{"compound": "YMoN3", "space_group": "Pna21", "method": "DFT (r2SCAN)", "net moment [μB/atom]": 0.00}
{"compound": "CuBe2GaSe4", "space_group": "I-42m", "method": "DFT (r2SCAN)", "net moment [μB/atom]": 0.00}
{"compound": "BaSc₂Te₄", "space_group": "Pnma, no. 62", "method": "r2SCAN+rVV10", "net moment [μB/atom]": 0.00}
{"compound": "Fe₅Ni₂", "space_group": "C2/m, no. 12", "method": "DFT (r2SCAN)", "net moment [μB/atom]": 2.21}
{"compound": "Hf15SiO32", "space_group": "P1", "method": "r2SCAN+rVV10", "net moment [μB/atom]": 0.00}
{"compound": "GaCr₃S₆", "space_group": "P3m1, no. 156", "method": "DFT (r2SCAN)", "remark": "the magnetic order is undecided", "net moment [μB/atom]": 0.15}
{"compound": "Ti₃Si₂", "space_group": "P4/mbm, no. 127", "method": "DFT (r2SCAN)", "net moment [μB/atom]": 0.00}
{"compound": "YPt₂Si₂", "space_group": "P4/nmm, no. 129", "method": "DFT (r2SCAN)", "net moment [μB/atom]": 0.00}
{"compound": "SmRu2Si2", "space_group": "I4/mmm", "method": "DFT (r2SCAN)", "remark": "4f moments left out", "net moment [μB/atom]": 0.00}
{"compound": "Sc₃NiGe₂", "space_group": "Pnma, no. 62", "method": "DFT (r2SCAN)", "net moment [μB/atom]": 0.00}
{"compound": "Na3BiO4", "space_group": "P2/c", "method": "DFT (r2SCAN)", "net moment [μB/atom]": 0.00}
{"compound": "Zr2NiAs", "space_group": "P21/m", "method": "DFT (r2SCAN)", "net moment [μB/atom]": 0.00}
{"compound": "Zr6Rh7Ga16", "space_group": "Fm-3m", "method": "DFT (r2SCAN)", "net moment [μB/atom]": 0.00}
{"compound": "FeGa6Sn2", "space_group": "Amm2", "method": "DFT (r2SCAN)", "net moment [μB/atom]": 0.00}
{"compound": "brenkite (Ca₂(CO₃)F₂)", "method": "DFT (r2SCAN)", "net moment [μB/atom]": 0.00}
{"compound": "Hf₂Zr₂O", "space_group": "P4/mmm, no. 123", "method": "DFT (r2SCAN)", "net moment [μB/atom]": 0.00}
{"compound": "Sr(OH)F", "space_group": "Pmn2₁, no. 31", "method": "DFT (r2SCAN)", "net moment [μB/atom]": 0.00}
{"compound": "Ti₃Tc₂Al", "space_group": "P4/mmm, no. 123", "method": "DFT (r2SCAN)", "net moment [μB/atom]": 0.00}
{"compound": "Fe₉ZnGe₂", "space_group": "I4/mmm, no. 139", "method": "DFT (r2SCAN)", "net moment [μB/atom]": 1.91}
{"compound": "Te2Br2Cl2", "space_group": "P1", "method": "r2SCAN+rVV10", "net moment [μB/atom]": 0.00}
{"compound": "SrAl₂S₄", "space_group": "Fddd, no. 70", "method": "DFT (r2SCAN)", "net moment [μB/atom]": 0.00}
{"compound": "NbPS", "space_group": "Immm, no. 71", "method": "DFT (r2SCAN)", "net moment [μB/atom]": 0.00}
{"compound": "MAB phase Mn₂AlB₂", "space_group": "Cmmm, no. 65", "method": "DFT (r2SCAN)", "net moment [μB/atom]": 0.00}
{"compound": "Ba₃Rh₇B₂", "space_group": "R-3m, no. 166", "method": "DFT (r2SCAN)", "net moment [μB/atom]": 0.00}
{"compound": "BaY₂F₈", "space_group": "I222, no. 23", "method": "DFT (r2SCAN)", "net moment [μB/atom]": 0.00}
{"compound": "NiGeO₂", "space_group": "P2₁, no. 4", "method": "r2SCAN+U", "net moment [μB/atom]": 0.00}
{"compound": "SrB₂C₂", "space_group": "I4/mcm, no. 140", "method": "DFT (r2SCAN)", "net moment [μB/atom]": 0.00}
{"compound": "Gd3AlO6", "space_group": "Cmc21", "method": "DFT (r2SCAN)", "remark": "the magnetic order is undecided", "net moment [μB/atom]": 0.70}
{"compound": "Gd2S3-type Y₂O₃", "method": "DFT (r2SCAN)", "net moment [μB/atom]": 0.00}
{"compound": "SrPbMnS4", "space_group": "Fdd2", "method": "r2SCAN+rVV10", "net moment [μB/atom]": 0.00}
{"compound": "Cu2CrTe3", "space_group": "C2/m", "method": "DFT (r2SCAN)", "net moment [μB/atom]": 0.00}
{"compound": "Ca₂Al₇", "space_group": "C2/m, no. 12", "method": "DFT (r2SCAN)", "net moment [μB/atom]": 0.00}